First-principles data

When Ge2Sb2Te5 in Cm (-1.5% uniaxial strain along [001]) is calculated with r2SCAN, the energy relative to the unstrained cell is 1.451 meV/atom and the uniaxial stress, positive in tension is -0.958 GPa.
When monoclinic Al1 As1 Ga3 P3 in Cm (+0.8% (001) biaxial strain) is calculated with PET-OMAD-S+D3(BJ) (machine-learned potential), the energy relative to the unstrained cell is 0.984 meV/atom and the mean in-plane stress, positive in tension is 0.928 GPa.
When tetragonal strontium hafnium zirconium oxide Sr2HfZrO6 in I4/m (-1.5% (001) biaxial strain) is calculated with PBE, the energy relative to the unstrained cell is 6.076 meV/atom and the mean in-plane stress, positive in tension is -4.463 GPa.
We ran SevenNet-0 (machine-learned potential) on NiAs-type chromium monotelluride (-1% (0001) biaxial strain) and found that its energy relative to the unstrained cell is 1.279 meV/atom and its mean in-plane stress, positive in tension is -0.808 GPa.
We ran r2SCAN on trigonal ordered Hg0.5Zn0.5Se in P3m1 (+0.8% (0001) biaxial strain) and found that its energy relative to the unstrained cell is 0.908 meV/atom and its mean in-plane stress, positive in tension is 0.729 GPa.
When rhombohedral ordered AlP0.4As0.6 in R3m (+1% (0001) biaxial strain) is calculated with GFN1-xTB (tight binding), the energy relative to the unstrained cell is 1.859 meV/atom and the mean in-plane stress, positive in tension is 1.364 GPa.
When orthorhombic ordered Sn0.5Ge0.5 in Imm2 (+2% (010) biaxial strain) is calculated with PET-OMAD-S (machine-learned potential), the energy relative to the unstrained cell is 6.120 meV/atom and the mean in-plane stress, positive in tension is 1.709 GPa.
We ran PBEsol on In5PAs4 in I-4 (+1% biaxial strain in the (001) plane) and found that its energy relative to the unstrained cell is 1.189 meV/atom and its mean in-plane stress, positive in tension is 0.706 GPa.
We ran SevenNet-0 (machine-learned potential) on cotunnite-type strontium hydride (-3.6% (001) biaxial strain) and found that its energy relative to the unstrained cell is 8.765 meV/atom and its mean in-plane stress, positive in tension is -2.697 GPa.
When orthorhombic tungsten molybdenum silicide W2MoSi6 in C222 (strained +4.5% in shear between [001] and [010]) is calculated with PBEsol, the energy relative to the unstrained cell is 12.43 meV/atom and the shear stress is 6.649 GPa.
When tetragonal indium gallium aluminum nitride InGa3Al2N6 in P-4m2 (-2.25% (110) biaxial strain) is calculated with PBE, the energy relative to the unstrained cell is 9.533 meV/atom and the mean in-plane stress, positive in tension is -5.820 GPa.
We ran GFN1-xTB (tight binding) on rhombohedral ordered Ge0.25Si0.75 in R3m (+1.5% (0001) biaxial strain) and found that its energy relative to the unstrained cell is 5.187 meV/atom and its mean in-plane stress, positive in tension is 2.398 GPa.
When orthorhombic ordered AlSb0.75As0.25 in Amm2 (+0.8% (001) biaxial strain) is calculated with PBE+D3, the energy relative to the unstrained cell is 0.980 meV/atom and the mean in-plane stress, positive in tension is 0.680 GPa.
When WSSe in R3m (+1.5% biaxial strain in the (0001) plane, other dimensions held) is calculated with PBE+D3(BJ), the energy relative to the unstrained cell is 6.681 meV/atom and the mean in-plane stress, positive in tension is 3.858 GPa.
We ran LDA on Ca4Mg7Zn in Amm2 (-1% biaxial strain in the (001) plane) (remark: doubtful) and found that its energy relative to the unstrained cell is 0.953 meV/atom.
We ran EAM (force field) on Pt2NiAg2Cu7 in Pmm2 (+1% biaxial strain in the (001) plane) and found that its energy relative to the unstrained cell is 0.683 meV/atom and its mean in-plane stress, positive in tension is 0.831 GPa.
We ran PBEsol on CuIn3As2Se2 in P-4m2 (-3% uniaxial strain along [110]) and found that its energy relative to the unstrained cell is 2.839 meV/atom.
We ran PBEsol on a two-dimensional structure of tin monoxide (+0.5% uniaxial strain along the shortest lattice vector) and found that its energy relative to the unstrained cell is -0.007 meV/atom and its uniaxial stress, positive in tension is 0.047 N/m.
When tetragonal niobium molybdenum carbide Nb3Mo3C4 in P4mm (+1.6% (001) biaxial strain) is calculated with MACE-MPA-0 (machine-learned potential), the energy relative to the unstrained cell is 10.80 meV/atom and the mean in-plane stress, positive in tension is 8.496 GPa.
We ran PET-OMAD-S (machine-learned potential) on SnSiGe2 in R3m (+1% biaxial strain in the (0001) plane) and found that its energy relative to the unstrained cell is 1.709 meV/atom and its mean in-plane stress, positive in tension is 1.148 GPa.
We ran CHGNet 0.3.0 (machine-learned potential) on monoclinic Al12 As9 P2 Sb1 in Pm (+2.4% biaxial strain in (010), no Poisson relaxation) and found that its energy relative to the unstrained cell is 10.10 meV/atom and its mean in-plane stress, positive in tension is 2.789 GPa.
We ran PET-OMAD-S (machine-learned potential) on TaNbN2 in Pm (-2% biaxial strain in the (001) plane) and found that its energy relative to the unstrained cell is 18.68 meV/atom and its mean in-plane stress, positive in tension is -14.57 GPa.
We ran PBEsol on orthorhombic ordered W0.5Mo0.5O3 in Pmm2 (strained +2.25% in shear between [010] and [100]) and found that its energy relative to the unstrained cell is 1.528 meV/atom and its shear stress is 1.557 GPa.
We ran PET-OMAD-S (machine-learned potential) on cubic barium zirconate (uniaxially strained by +2.4% along [111], zero transverse strain) and found that its energy relative to the unstrained cell is 6.591 meV/atom and its uniaxial stress, positive in tension is 5.887 GPa.
We ran GFN1-xTB (tight binding) on Bi3SbTe6 in Pm (+3% biaxial strain in the (001) plane, other dimensions held) and found that its energy relative to the unstrained cell is 15.45 meV/atom and its mean in-plane stress, positive in tension is 2.473 GPa.
We ran CHGNet 0.3.0 (machine-learned potential) on rhombohedral cobalt gallium germanide Co4GaGe3 in R3 (-1% (11-20) biaxial strain) and found that its energy relative to the unstrained cell is 1.188 meV/atom and its mean in-plane stress, positive in tension is -1.480 GPa.
We ran PET-OMat-S (machine-learned potential) on tetragonal intermetallic MoAg in P4/mmm (-1.2% (001) biaxial strain) and found that its energy relative to the unstrained cell is 4.630 meV/atom and its mean in-plane stress, positive in tension is -3.888 GPa.
When orthorhombic ordered Sn0.5Si0.5O2 in Cmmm (+0.8% (100) biaxial strain) is calculated with CHGNet 0.3.0+D3(BJ) (machine-learned potential), the energy relative to the unstrained cell is 1.826 meV/atom and the mean in-plane stress, positive in tension is 3.445 GPa.
We ran RPBE+SOC on CuAu-I-type GaSb0.5As0.5 (-0.5% (001) biaxial strain) and found that its energy relative to the unstrained cell is 0.367 meV/atom and its mean in-plane stress, positive in tension is -0.428 GPa.
When tetragonal barium tin titanium oxide Ba3SnTi2O9 in P4/mmm (+1.6% strain applied along the [001] axis) is calculated with PET-OMat-S (machine-learned potential), the energy relative to the unstrained cell is 2.229 meV/atom and the uniaxial stress, positive in tension is 3.217 GPa.
When monoclinic C1 Hf1 N1 Zr1 in P2/m (-0.5% strain applied along the [001] axis) is calculated with MACE-MPA-0 (machine-learned potential), the energy relative to the unstrained cell is 0.419 meV/atom and the uniaxial stress, positive in tension is -2.196 GPa.
We ran PET-MAD-S 1.6 (machine-learned potential) on hexagonal potassium phosphide in P6_3/mmc (strained +5.4% in shear between [1-100] and [0001]) and found that its energy relative to the unstrained cell is 2.253 meV/atom and its shear stress is 0.335 GPa.